Computed values

unsupported (001) nanosheet comprising 2 cationic layers of m-ZrO₂ (P21/c), 2 H₂O adsorbed on each surface per 27 Å² cell
functional: r2SCAN on r2SCAN+rVV10 geometries
remark: not checked against measurements; sensitive to the arrangement of H
unsigned vacuum potential jump ΔV_vac between opposite faces: 0.00 eV